First-principles data

* initially clean Si(100)-p(2×2) buckled-dimer surface with F at a coverage of 13.5 × 10¹⁴ cm⁻², one impact of a neutral 35 eV Ar atom, incident at 0° to the surface normal, trajectory 0.72 Å from F (height 1.0 Å above the top) and 1.81 Å from Si (depth 0.2 Å below the top), 0 K slab, snapshot at peak projectile force: RPBE on r2SCAN geometries (remark: not checked against measurements; one trajectory, not a mean) E_pot − E_pot(slab at rest, projectile at ∞) 11.99 eV
* amorphous Ga-Zn oxide (Ga:Zn = 1:2), O atom (of a hydroxyl; neighbours Ga at 1.85 Å (which has 4 O), Zn at 2.00 Å (4 O), Zn at 2.32 Å (5 O); H at 1.002 Å; 1.0 Å from the defect) at interstitial H (charge +1; as a hydroxyl; nearest metals Zn at 2.2 Å, Ga at 2.5 Å, Zn at 2.5 Å, Zn at 2.9 Å and Ga at 3.0 Å), 1 eV broadening, energy scale calibrated to ZnO's measured peak: r2SCAN with a full core hole (remark: such values missed their lab check; a learned potential made the glass) O K-edge absorption onset at a cross section of 0.25 Mb 533.87 eV, O K-edge absorption centroid position in the 528–548 eV window 539.92 eV, O K-edge NEXAFS peak energy (sole peak) 539.1 eV
* YAG (YAG), Co(Y): HSE06 minimum Co–O interatomic distance in charge state -1 2.18 Å, cobalt displacement from the lattice site in the -1 charge state 0.36 Å, minimum Co–O interatomic distance in charge state -2 2.14 Å, cobalt displacement from the lattice site in the -2 charge state 0.57 Å
* amorphous In-Zn oxide (In:Zn = 1:2), O atom (bonded to 2 In and 2 Zn; 1.99 Å from the defect) at interstitial H (charge -1; as a hydroxyl; nearest metals Zn at 2.5 Å, Zn at 2.6 Å, Zn at 2.6 Å, In at 2.7 Å and In at 2.7 Å): r²SCAN (remark: such values missed their lab check; a learned potential made the glass; it may ionize in a larger cell; metals trap two of the electrons, and in HSE06 such forms are almost never as stable as charge +1; includes a lasting rearrangement of the glass) nuclear quadrupole coupling constant C_Q of ¹⁷O 2.58 MHz, electric-field-gradient (EFG) asymmetry η 0.82